Computed values

half-Heusler CuCdSb, neutral Cu_Cd, 24-atom cell, μi = μi(pure element) / MACE-MPA-0 (machine-learned potential) / ΔEf 0.51 eV
ordered InP₀.₇₅As₀.₂₅ in Amm2, orthorhombic, neutral V_In (next to 1 As and 3 P), 32-atom cell, μi = μi(pure element) / PW91 (remark: doubtful: it includes the strain energy of another functional's geometry) / ΔEf 3.27 eV
CoScTe in P4̄3m, cubic, neutral Te_Sc (10-fold site), 24-atom cell, μi = μi(pure element) / MACE-MPA-0 (machine-learned potential) / ΔEf -1.93 eV
In₄CdMgO₈ in F4̄3m, cubic, neutral V_O (next to 1 Cd and 3 In), 28-atom cell, μi = μi(pure element) / DFT-PBEsol / ΔEf 3.65 eV
Co₂₁Mn₂B₆ in Fm3̄m, cubic, neutral Mn_Co (12-fold site), 29-atom cell, μi = μi(pure element) / DFT-PBE / ΔEf -0.04 eV
ordered Ta₀.₅Nb₀.₅P in Imm2, orthorhombic, neutral Ta_Nb, 36-atom supercell at -2% (001) epitaxial strain ({001} in tetragonal indexing), pure-element chemical potentials / DFT-PBE / ΔEf 0.17 eV
Mg2GeSiO6 in R3, neutral Si-on-Ge antisite, 40-atom cell, from the pure elements / DFT-PBE / ΔEf -2.86 eV
CuPt-ordered GaP₀.₅As₀.₅ in R3m, rhombohedral, neutral Ga_As, 28-atom cell, μi = μi(pure element) / AM05 (remark: doubtful: it includes the strain energy of another functional's geometry) / ΔEf 2.26 eV
mitrofanovite Pt₃Te₄, neutral V_Pt (next to 3 Pt and 3 Te), 28-atom supercell, Te-rich conditions / PET-OMAD-S (machine-learned potential) / ΔEf 1.09 eV
Li2AgAl in F-43m, neutral Li vacancy (next to 4 Ag and 4 Li), 32-atom cell, from the pure elements / WC (remark: doubtful) / ΔEf 1.45 eV
Al₂Ga₂GeO₈ in C2/m, monoclinic, neutral V_O (next to 1 Al and 2 Ga), 39-atom cell, μi = μi(pure element) / SevenNet-l3i5 (machine-learned potential) / ΔEf 4.18 eV
GaIn₂Sb₃ in P3m1, trigonal, neutral V_In (site 2 of 2), 24-atom cell, μi = μi(pure element) / vdW-DF-C09 (remark: doubtful: it includes the strain energy of another functional's geometry) / ΔEf 2.04 eV
ordered W₀.₂₅Mo₀.₇₅S₂ in Pmm2, orthorhombic, neutral W_Mo (site 3 of 3), 24-atom cell, μi = μi(pure element) / PET-OMat-S+D3(BJ) (machine-learned potential) / ΔEf 0.18 eV
ordered Ge₀.₅Si₂.₅N₄ in I4̄, tetragonal, neutral V_Si (site 1 of 2), 28-atom cell, μi = μi(pure element) / r²SCAN+D3(BJ)-ATM (remark: doubtful: it includes the strain energy of another functional's geometry) / ΔEf 10.63 eV
NaCl, neutral Oᵢ, 32-atom supercell, Cl-rich conditions / vdW-DF (remark: doubtful: it includes the strain energy of another functional's geometry) / ΔEf 1.16 eV
GeSi₂N₄ in P2₁/m, monoclinic, neutral Cuᵢ, 28-atom cell, μi = μi(pure element) / DFT-PBEsol / ΔEf 3.79 eV
ordered Hf₀.₆Zr₀.₄N in C2/m, monoclinic, neutral Nᵢ, 30-atom cell, μi = μi(pure element) / DFT (LDA) (remark: doubtful: it includes the strain energy of another functional's geometry) / ΔEf 1.78 eV
CoFe₇ in Im3̄m, cubic, neutral Fe_Co, 32-atom supercell, Fe-rich conditions / optB86b-vdW (remark: doubtful: it includes the strain energy of another functional's geometry) / ΔEf 0.14 eV
orthorhombic tridymite (SiO₂) in C222₁, orthorhombic, neutral V_Si, 36-atom supercell, Si-rich conditions / DFT-r2SCAN (remark: doubtful: it includes the strain energy of another functional's geometry) / ΔEf 15.84 eV
MoW₃S₄Se₄ in Pm, monoclinic, neutral V_Se (site 1 of 4), 24-atom cell, μi = μi(pure element) / PET-OMat-S+D3(BJ) (machine-learned potential) / ΔEf 3.08 eV
theta-TaN in P-6m2, neutral N vacancy, 36-atom cell, Ta-rich / MACE-MPA-0 (machine-learned potential) / ΔEf 1.45 eV
CuThRbS₃ in Cmcm, orthorhombic, neutral V_Cu, 36-atom cell, μi = μi(pure element) / DFT-PBEsol / ΔEf 1.61 eV
Al₅GaN₆ in Cm, monoclinic, neutral Hᵢ, 36-atom cell, μi = μi(pure element) / MACE-MPA-0+D3(BJ) (machine-learned potential) / ΔEf 1.57 eV
ZrHfCN in R3m, rhombohedral, neutral V_C, 28-atom cell, μi = μi(pure element) / DFT-PBEsol / ΔEf 1.72 eV